transition-state theory on optB88-vdW//r2SCAN+rVV10 gives the reaction [C5HF6O2]* + RuO4 → [C5HF6O2]O2RuO2* at a full inhibitor layer of hexafluoroacetylacetone (enol) (bound by Hhfac → C5HO2F6* + ½ H2; 2.5 per nm²) on clean Ru(0001) surface (1.57 nm² surface unit cell, gas-phase pressure of 10 Pa) (remark: not checked against measurements; with estimated vibrations) a log10 of the forward rate constant from the adsorbed state (s⁻¹) at 250 °C of 2.3.